Crystal & Space group & System & Functional & Remark & Result \\
\hline
isolated slab with 5 metal-atom layers built from bulk P42/nmc Hf$_{0.5}$Zr$_{0.5}$O$_{2}$ in the (101) orientation & - & 3.6 x 3.6 x 5.2 Å reference cell for hkl, interleaved Hf and Zr planes, top and bottom surfaces each with 5 H$_{2}$O adsorbed per 45 Å² cell & r2SCAN+rVV10 & this method missed its lab check & surface energy (mean of both faces, relative to the crystal and free H2O at 0 K) -0.56 J/m2; energy change from the bare film (per H2O taken up, negative if favorable) -1.164 eV \\
amorphous indium gallium zinc oxide with an atomic ratio of In:Ga:Zn = 1:3:6 & - & O atom (neighbours Ga at 1.85 Å (which has 4 O), Zn at 1.90 Å (4 O), Ga at 1.90 Å (4 O)), pristine, quenched model 4 & LAK ΔSCF on r2SCAN geometries & not checked against measurements; a learned potential made the glass & core-level O 1s binding-energy shift (relative to its element's mean in the defect-free film) 0.53 eV \\
bare Cu(111) versus methylated amorphous SiO2 (a model of SiOCH), with 2.8 Si-CH3 and 1.4 OH per nm² & - & initial uptake of (2,4-dimethylpentadienyl)(ethylcyclopentadienyl)ruthenium with no inhibitor, precursor at 10 Pa & transition-state theory on rev-vdW-DF2//r2SCAN+rVV10 (no better than guessing on published processes) & this method missed its lab check on sticking probabilities; first steps on ideal surfaces, not a film's selectivity; one patch of a glass that a learned potential made; the limits are for a further step that takes 1 s or no time; the slab may have a lower form; this approach missed its lab check on selectivity; uptake on Cu(111) may be too high; uptake on SiOCH may be too low & lower limit of log10 of the uptake rate on Cu(111) over that on SiOCH (150 °C) 4.3; upper limit of log10 of the uptake rate on Cu(111) over that on SiOCH (150 °C) 5.8 \\
SiH$_{3}$CH$_{2}$CHCH$_{2}$* → CH$_{2}$CHCH$_{2}$* + SiH$_{3}$* on Si-terminated IrSi(011) (b < a < c) & - & - & harmonic transition-state theory on optB88-vdW//rev-vdW-DF2 & the same calculation in rev-vdW-DF2 missed its lab check on barriers; a pose with a barely broken bond is lower; it probably has a faster way to split & log10 of the forward rate constant in s⁻¹ (200 °C) -1.7; log10 of the forward rate constant in s⁻¹ (300 °C) 0.8; log10 of the forward rate constant in s⁻¹ (400 °C) 2.6 \\
free monolayer of h-BN & - & - & HSE06//r2SCAN+rVV10 & a thin slab's edges, which may be those of its other face & valence band maximum relative to the vacuum level -6.57 eV \\
Q³ α-cristobalite SiO$_{2}$(101) surface (4.9 SiOH nm⁻²) & - & band of the O-H stretch of OH bonded to Si (2 modes per cell) at the reacting site before the step O-H* + InMe3 → O-InMe2* + CH4, cell area 1.6 nm² & rev-vdW-DF2 & such values missed their lab check in r2SCAN+rVV10 & harmonic wavenumber (intensity-weighted mean) 3622 cm-1 \\
monoclinic HfO2 & P21/c & Zr on Hf's site next to interstitial H, net spin 1 μB at charge 0 and 0 μB at charge -1, in a metastable form at charge -1 & DD-r2SCAN & one charge is never the lowest (negative U); a lower electronic state was found; such values missed their lab check & vertical photoionization energy (electron release from charge -1) 1.32 eV \\
zinc-blende CSi & - & Fe$_{\mathrm{i}}$ center, charge state 0, 2 unpaired spins, defect concentration 1e20 cm⁻³ & r2SCAN + T-matrix and Boltzmann transport & this method missed its lab check; leaves out scattering by the defect's spin or reorientation & mean phonon-defect scattering rate (2 THz) 0.68 ns⁻¹; mean phonon-defect scattering rate (3 THz) 6.6 ns⁻¹; mean phonon-defect scattering rate (4 THz) 130 ns⁻¹; mean phonon-defect scattering rate (6 THz) 190 ns⁻¹; mean phonon-defect scattering rate (8 THz) 120 ns⁻¹; mean phonon-defect scattering rate (12 THz) 120 ns⁻¹ \\
hydrogen substituting for oxygen (H_O) in a-InGaZnO$_{4}$ at a low density of 5.24 g/cm³ & - & charge: -1, H–Ga bond: 1.57 Å, nearest O to H: 2.70 Å & r2SCAN & a learned potential made the glass; this method's wavenumbers just missed their lab check & highest harmonic wavenumber of H 1860 cm-1; Bader charge of H -0.45 e \\
Ir(111) with 1.0 F per nm² on its terrace & - & etch step *IrF2 + *F → IrF3(g) (the Ir is an adatom, and takes F from the terrace), 1.02 nm² cell & rev-vdW-DF2//r2SCAN+rVV10 & not checked against measurements; a structure isn't fully relaxed; the open-shell product is less sure & reaction energy (to the separated products) 3.71 eV; desorption energy of the gaseous product 4.01 eV \\
amorphous indium zinc oxide with an atomic In:Zn ratio of 1:2 & - & In atom (bonded to 6 O; 3.98 Å from the defect) at an O vacancy holding two H (charge 0; as two H on metals; the missing O was bonded to 2 In and 2 Zn; nearest metals Zn at 1.9 Å, In at 2.1 Å, In at 2.2 Å, Zn at 3.0 Å and Zn at 3.3 Å) & HSE06 on r2SCAN geometries & such values missed their lab check, which had only other elements; a learned potential made the glass & quadrupole coupling C_Q of ¹¹⁵In -59 MHz \\
InF$_{3}$ (bulk) & R-3c & etch reaction InF3(s) + 3 HCOOH(g) → In(HCOO)3(g) + 3 HF(g) & r2SCAN+rVV10 & - & overall reaction energy per atom removed 2.14 eV \\
Bi at the Σ5 (210)[001] symmetric tilt grain boundary in fcc Cu & - & one solute atom per 0.86 nm² & r2SCAN & not checked against measurements & free-surface segregation energy from a substitutional site in bulk Cu (negative if bound) (solute left where the cleavage finds it) -3.27 eV \\
spinel Co$_{2}$CuS$_{4}$ & - & r2SCAN-optimized geometry & PBEsol + Boltzmann transport with a constant mean free path & the same calculation in r2SCAN missed its lab check & ordinary weak-field Hall coefficient at 295 K (negative if electron-like) 1.93 ×10⁻¹⁰ m³/C \\
clean Ag(111) & - & ordered monolayer of the thiol C2H6S (R-SH → RS* + ½ H2, R = ethyl), 5.56 molecules/nm², 2 per cell & r2SCAN+rVV10 on rev-vdW-DF2 geometries & not checked against measurements; without the metal adatoms that real thiolates bind & reaction energy per molecule (from the uncoated surface and the gas, negative if favourable) -0.87 eV \\
bare Ru(0001) & - & surface Ru atom (bonded to 9 Ru, and to Cl of the adsorbate; level with the adsorbate-free surface's top heavy atom; one of 3 alike) beside the adsorbed product of the step MoO2Cl2 → MoO2Cl* + Cl*, coverage 0.99 per nm² & PBEsol ΔSCF on r2SCAN+rVV10 geometries & its lab check passed, but had no case like this; the product may have lower forms & core-level Ru 3d5/2 binding energy (from the Fermi level, calibrated to one measured line) 279.76 eV; core-level Ru 3d5/2 binding-energy shift (relative to the substrate's own line) -0.23 eV \\
isolated system of one neutral fluorine atom and one neutral silicon atom & - & lowest potential curve found, separated-atom asymptote set to zero & scalar-relativistic r2SCAN & not checked against measurements & interaction energy (0.35 Å apart) 859.8 eV; interaction energy (0.4 Å apart) 608.2 eV; interaction energy (0.45 Å apart) 444.3 eV; interaction energy (0.5 Å apart) 335.0 eV; interaction energy (0.6 Å apart) 207.2 eV; interaction energy (0.7 Å apart) 131.3 eV \\
amorphous indium gallium zinc oxide with an atomic ratio of In:Ga:Zn = 1:3:2 & - & O atom (bonded to 3 Ga; to 3 Ga and 1 Zn without the defect; 2.51 Å from the defect) at interstitial H (charge -1; as H on metal; nearest metals Zn at 1.6 Å, Ga at 1.8 Å, Zn at 2.8 Å, Zn at 2.9 Å and Ga at 2.9 Å) & r2SCAN & such values missed their lab check; a learned potential made the glass; usually not the lowest form at this charge & quadrupole coupling C_Q of ¹⁷O 5.28 MHz; field-gradient asymmetry η 0.67 \\
the gas-phase dissociation AsEt3 → AsEt2 + C2H5 & - & - & r2SCAN-D4//ωB97X-D3(BJ) & not checked against measurements & bond dissociation energy at 0 K 2.38 eV \\
the aqueous cleavage of the Si-O bond of SiF3-OSi(NH2)3 (a cluster model of silicon oxynitride) by water (helped by H3PO4) & - & 3 further explicit waters, etchant at 1 mol/L, associative path & ωB97M-V/C-PCM//B3LYP-D4 & this method missed its lab check & Gibbs energy barrier at 25 °C (largest rise from the reactants or any minimum reached first) 35.5 kJ/mol; log10 of the Eyring rate per bond in s⁻¹ (25 °C, 1 mol/L of etchant) 6.6 \\
the aqueous cleavage of the Si-O bond of Si(OH)2F-OSiH3 (a cluster model of SiO2) by water (helped by H3PO4) & - & 3 further explicit waters, etchant at 1 mol/L, associative path & LC-ωPBE-D3(BJ)/SMD//B3LYP-D4 & this method missed its lab check; the change with temperature is unreliable & log10 of the Eyring rate per bond in s⁻¹ (80 °C, 1 mol/L of etchant) 3.4; log10 of the Eyring rate per bond in s⁻¹ (160 °C, 1 mol/L of etchant) 3.3 \\
N$_{2}$OSi$_{2}$ & #36 & Zn$_{\mathrm{Si}}$ center, total magnetization (μB): 3 for q = +1, 2 for q = 0, metastable minimum for q = 0 & DD-r2SCAN & the spin is unsure; such values missed their lab check & emission width at 0 K (electron capture at charge +1) 0.65 eV \\
CH2CC adsorbed on Al-terminated Al3Ta(110) & - & - & optB88-vdW//rev-vdW-DF2 & the same calculation in rev-vdW-DF2 missed its lab check & formation energy (against CH4(g) and H2(g)) 4.15 eV \\
polar orthorhombic (Pca21) Hf$_{0.5}$Zr$_{0.5}$O$_{2}$ with Gd on 6.25% of the cation sites and compensating vacancies on 1.56% of the O sites & - & (111) film, equibiaxial strain +2%, one SQS realization, cell contents Hf$_{15}$Zr$_{15}$Gd$_{2}$O$_{63}$ & r2SCAN & not checked against measurements & lattice constant a 5.326 Å; lattice constant b 5.116 Å; lattice constant c 5.141 Å \\